| Formula | Case | Theory | Remark | Mean overall electron spin resonance rms line width due to In, Ga and H hyperfine structure across 16 sites [mT] | Square root of the second central moment of the full In, Ga and H EPR hyperfine pattern, minimum over 16 sites [mT] | σ of the entire EPR pattern (In, Ga and H hfs), max of 16 sites [mT] | 1σ scatter over 16 sites in the square root of the second central moment of the full ESR spectrum from In, Ga and H hyperfine splittings [mT] |
|---|---|---|---|---|---|---|---|
| amorphous InGaZnO₄ (a-InGaZnO₄) | O vacancy holding one H (charge 0; with one electron trapped on metals) | DFT (r2SCAN) | not checked against measurements; a learned potential made the glass; such forms are almost never the stable ones; most sites may ionize in a larger cell; some sites aren't minima in HSE06; some sites ionize in HSE06 | 394.7 | 36.0 | 789.6 | 258.3 |